Calculated properties

PET-MAD-S 1.6 (machine-learned potential) gives Ir3Pt (P6_3/mmc, No. 194) an atomic volume of 15 A^3/atom.
RPBE gives the (010) surface of Si2CGe (Cm) (6.8 Å film) a calculated E_g (direct) of 0.454 eV.
PBEsol gives Lu4S5O (C2) an atomic volume of 21 A^3/atom.
revPBE+D3(BJ)+SOC predicts that a sheet of ordered GaSe0.5S0.5 (R3m, No. 160) (2-layer slab) (remark: doubtful) has a conduction band minimum below the vacuum level of 3.6 eV.
PBE predicts that anti-CdI2-type dititanium monoxide (10-10) (10.3 Å thick) has a mean NN distance of 2.080 Å, a slab thickness between the outermost nuclei of 9.016 Å and a shortest nearest-neighbor distance of 2.001 Å.
LDA predicts that FeB-type titanium monosilicide (001) (10.0 Å thick) (remark: doubtful: it includes the strain energy of another functional's geometry) has a surface energy per unit area of 2.8 J/m2.
PBE predicts that AuSn2 (111) (Fm-3m, No. 225) (15.3 Å thick) (remark: doubtful) has a density of states N(E) averaged over approximately E_F ± 0.2 eV of 0.530 states/eV per atom.
PBEsol predicts that the (001) surface of rock-salt HfN (Fm-3m) (6.7 Å film) has a mean NN distance of 2.190 Å, a slab thickness between the outermost nuclei of 4.670 Å and a shortest nearest-neighbor distance of 2.126 Å.
revPBE gives a sheet of NiClI (R3m, No. 160) (1 monolayer) (remark: doubtful) an ionization energy of 4.8 eV.
PET-OMAD-S+D3(BJ) (machine-learned potential) predicts that Hf2Sn3S7Se3 (P3m1, No. 156) has a VRH shear modulus G of 27.73 GPa, a Young's modulus E in the Hill approximation of 69.05 GPa, a C11 of 129.0 GPa, a C12 of 34.71 GPa, a C13 of 20.03 GPa and a C33 of 48.68 GPa.
PBEsol gives substitutional bismuth on the lead site (site 1 of 3) in PbGe (P3m1, No. 156) (1 in every 12 substituted) a density of states N(E) averaged over approximately E_F ± 0.4 eV of 0.448 states/eV per atom.
mBJ predicts that yttrium monoaluminate (YAlO3) (Imma, No. 74) has a calculated bandgap of 5.6 eV.